Calculated properties

formula; system; functional; remark; broken back-bond count per simulation cell
fluorinated cubic bixbyite In₂O₃(111), with 3.4 bridging F per nm², after replacing 3.4 O per nm² by 2 F each; in-plane supercell area: 1.78 nm2; r2SCAN+rVV10; a rebuilt layer, which a real surface needn't reach; 3
initially bare (101̄0)-oriented GaN after a surface uptake of 2.0 × 10¹⁴ HCl/cm²; in-plane supercell area: 0.99 nm2; r2SCAN+rVV10; -; 0.0
β-Si₃N₄(101̄0) with 1.5 HF/nm² adsorbed on the bare surface; in-plane supercell area: 1.32 nm2; r2SCAN+rVV10; a rebuilt layer, which a real surface needn't reach; 3
reconstructed fluorinated (010) surface of β-Ga₂O₃, with F in terminal and bridging sites, following adsorption of 5.8 HF per nm²; in-plane supercell area: 1.37 nm2; r2SCAN+rVV10; a rebuilt layer, which a real surface needn't reach; 16
initially bare amorphous InGaZnO4, after adsorbing 12.0 HCl per nm²; 1.16 nm² cell; r2SCAN+rVV10; "a rebuilt layer, which a real surface needn't reach; one patch of a glass that a learned potential made"; 20
rutile-type TiO₂(110) slab with 5.2 HCl per nm² adsorbed on its originally bare surface; in-plane supercell area: 1.15 nm2; r2SCAN+rVV10; "a rebuilt layer, which a real surface needn't reach; sensitive to the slab's thickness"; 4
rearranged OH-bearing amorphous SiO₂ surface at an adsorbed HCl coverage of 0.7 nm⁻²; in-plane supercell area: 1.45 nm2; r2SCAN+rVV10; one patch of a glass that a learned potential made; 0.0
hydroxylated rutile SnO2(110), with 4.7 terminal OH and 4.7 bridging OH per nm², after replacing 0.8 OH per nm² by Cl; in-plane supercell area: 1.29 nm2; r2SCAN+rVV10; sensitive to the slab's thickness; 0.0
(1̄11) surface of monoclinic HfO₂, bare at first, after ligand exchange of 0.8 O per nm² at a ratio of 2 F per O; in-plane supercell area: 1.31 nm2; r2SCAN+rVV10; -; 0.0
initially clean Ni(100) after adsorption of 8.3 H atoms per nm²; in-plane supercell area: 0.96 nm2; r2SCAN+rVV10; -; 0.0
initially clean Cu(100) after adsorption of 7.9 Cl atoms per nm²; in-plane supercell area: 1.01 nm2; r2SCAN+rVV10; -; 0.0
initially clean RuAl(110) after adsorption of 4.0 Br atoms per nm²; in-plane supercell area: 1.00 nm2; r2SCAN+rVV10; r2SCAN+rVV10's magnetism here may be an artefact; 0.0